Calculated properties

DFT (r2SCAN) predicts that a freestanding [110]-oriented nanowire, 1.58 nm in diameter, of TiN in Fm-3m (wire stoichiometry Ti31N31, 62 atoms in the 1D unit cell) (remark: magnetic here, unlike the bulk, perhaps spuriously) has a maximum magnetic moment per atomic site of 0.64 μ_B, a minimum local magnetic moment (negative if antiparallel to the largest) of -0.53 μ_B and a sum of local magnetic moments per 62-atom cell of 0.79 μ_B. PBEsol on rescaled r2SCAN geometries gives a freestanding [110]-oriented nanowire, 0.44 nm in diameter, of Ru2Al3 in I4/mmm (wire stoichiometry Al3Ru2, 5 atoms in the 1D unit cell) (remark: functionals differ widely on its moments; its moments gain little, and may vanish with more k-points) a maximum magnetic moment per atomic site of 0.00 μ_B. RPBE on rescaled r2SCAN geometries predicts that a suspended (100)-oriented film, 0.23 nm in thickness, of ZrN in Fm-3m (number of atomic layers N = 1) (remark: functionals differ widely on its moments) has a maximum magnetic moment per atomic site of 0.40 μ_B, a minimum local magnetic moment (negative if antiparallel to the largest) of -0.05 μ_B and a sum of local magnetic moments per 2-atom cell of 0.35 μ_B. DFT (r2SCAN) predicts that (101) cleavage of TiAl in P4/mmm (L1_0 structure, cleaved at an interlayer spacing of 1.42 Å, mixed Ti-Al termination on both surfaces) (remark: r2SCAN probably overstates the clean faces' magnetism) has a maximum atomic moment m_max at a rigid cleavage opening of 0.45 Å of 0.71 μ_B, a maximum atomic moment m_max at a rigid cleavage opening of 0.6 Å of 0.73 μ_B, a maximum atomic moment m_max at a rigid cleavage opening of 0.69 Å of 0.75 μ_B, a maximum atomic moment m_max at a rigid cleavage opening of 0.8 Å of 0.77 μ_B, a maximum atomic moment m_max at a rigid cleavage opening of 1.05 Å of 0.83 μ_B and a maximum atomic moment m_max at a rigid cleavage opening of 1.4 Å of 0.83 μ_B.